Simulation summary

1. TiN (Fm-3m), free-standing 1.06 nm thick (100) film, 5 atomic layers, with 5.6 H atoms/nm² adsorbed in an ordered layer on the top face: r2SCAN (remark: the adsorbed layer is unstable against desorbing as molecules) vertical distance of hydrogen above the slab's uppermost atom 1.72 Å, minimum distance between adsorbed H and its nearest Ti neighbor 1.72 Å
2. TiSi₂ (Fddd), free-standing 1.24 nm thick (010) film, 18-atomic-layer slab, a shortest and c longest, Si termination on both sides, each cut 0.72 Å above the next Ti plane, ordered H overlayer adsorbed on the top side at a coverage of 4.9 atoms nm⁻²: r2SCAN vertical distance of hydrogen above the slab's uppermost atom 0.72 Å, minimum distance between adsorbed H and its nearest Si neighbor 1.62 Å, minimum distance between adsorbed H and its nearest Ti neighbor 1.92 Å